- BaPdSn3 intermetallic (Fmm2): DFT (r2SCAN) density of states within about 0.4 eV of the Fermi level 0.381 states/eV per atom
- Ba2GeO4 (I4/mmm), at the lattice parameters of Ba2SnO4: SOGGA11-X calculated smallest direct gap 5.894 eV
- Mg3SSe2 (Immm), -1% biaxial strain in the (001) plane: PET-OMat-S (machine-learned potential) mean lattice thermal conductivity at 300 K 5.850 W/(m K), mean lattice thermal conductivity at 300 K with a single isotope of each element 5.952 W/(m K)
- La2S2Se (Immm): TASK (remark: doubtful) electron effective mass 0.99 electron masses